DFT results

Task: estimate the r²SCAN result for Cd2Hg2S3Se in Pm.
Answer: computed lowest direct band-gap energy E_dir 0.364 eV

Task: estimate the HSE06 result for Cd2MgTe4Zn in #160.
Answer: computed lowest direct band-gap energy E_dir 1.740 eV

Q: What does r2SCAN+D3(BJ) give for C28H20N2O2S2 in #14 (external pressure of 2 GPa)?
A: The computed lowest direct band-gap energy E_dir is 1.366 eV.

Q: What does LDA give for silicon monotelluride in #5 (+0.5% uniaxial deformation along [100]) (remark: doubtful: the gap is so narrow that the bands may be crossed or inverted)?
A: The computed lowest direct band-gap energy E_dir is 0.320 eV.

Task: estimate the r2SCAN-L result for Na2SnMoN4 in I-4.
Answer: computed lowest direct band-gap energy E_dir 1.768 eV

Q: What does HSE06 give for GaInSe3TeZn in #1 (+2.4% uniaxial deformation along [100], cell otherwise fixed)?
A: The computed lowest direct band-gap energy E_dir is 1.906 eV, the hole eff. mass (directional harmonic avg.) is 0.360 m₀, the ΔE vs. the undeformed cell is 2.037 meV per atom and the uniaxial tensile stress (negative in compression) is 1.179 GPa.

Q: What does evGW0@r2SCAN give for SeSnTe in #24?
A: The computed lowest direct band-gap energy E_dir is 2.450 eV.

Q: What does HSE06 give for GaKTe2 in #122?
A: The computed lowest direct band-gap energy E_dir is 2.183 eV.

Task: estimate the HSE06 result for AlCuMgTe3 in #8.
Answer: computed lowest direct band-gap energy E_dir 1.824 eV, polycrystalline shear modulus in the Voigt-Reuss-Hill approximation 19.65 GPa, Young's modulus E in the Hill approximation 51.56 GPa, νH 0.312, polycrystalline P-wave velocity 3.934 km s⁻¹ and transverse acoustic velocity vT in polycrystalline form 2.057 km s⁻¹

Q: What does LAK give for KSrAs in P4/nmm (on the lattice of KSrSb)?
A: The computed lowest direct band-gap energy E_dir is 1.105 eV.

Task: estimate the LDA result for C14H30Cl2N4O8 in P1.
Answer: computed lowest direct band-gap energy E_dir 4.308 eV

Task: estimate the r²SCAN result for Na2CdBr4 in Cmmm (-1.5% uniaxial strain along [001]).
Answer: computed lowest direct band-gap energy E_dir 3.766 eV

Task: estimate the HSE06 result for calcium stannate in #127.
Answer: computed lowest direct band-gap energy E_dir 4.110 eV and median optical excitation energy 10.32 eV

Task: estimate the PBEsol result for F6MgRb2Zn in #225 (in the unit cell of Rb2MgCdF6).
Answer: computed lowest direct band-gap energy E_dir 5.120 eV

Task: estimate the M06-HF result for I4InO12Rb in #5 (-0.5% equibiaxial strain in (001)).
Answer: computed lowest direct band-gap energy E_dir 11.15 eV

Q: What does HSE06+D3(BJ) give for H2HfSe2 in #12?
A: The computed lowest direct band-gap energy E_dir is 2.310 eV.